First-principles data

| Compound | Space group | Method | Result |
|---|---|---|---|
| Gd3BiRu4O14 | R-3m, No. 166 | hybrid DFT (HSE06) | computed minimum vertical gap between the valence and conduction bands 1.62 eV |
| Ra2CePtO6 | Fm-3m, No. 225 | hybrid DFT (HSE06) | computed minimum vertical gap between the valence and conduction bands 3.12 eV; computed E_gap with SO coupling 2.85 eV; computed smallest direct gap including spin–orbit coupling (SOC) 2.88 eV |